compound & case & functional & remark & result \\
\hline
a 2-atom Ta cluster on hydroxylated monoclinic HfO2(-111), with 2.3 terminal OH and 2.3 bridging OH per nm² & lowest form found, including any reaction with the surface & r2SCAN+rVV10 & this method missed its lab check; it reacts with the surface, and a lower structure may well be missing & energy per atom relative to the bulk metal 2.85 eV; binding energy per atom against free atoms (positive if bound) 5.46 eV \\
cleavage of CH3CC* into CH2CC* and H* on Al/Cu-terminated η2-CuAl(001) (setting with b shortest and a longest) & - & rev-vdW-DF2 & not checked against measurements & reaction energy (each species adsorbed separately) 0.06 eV \\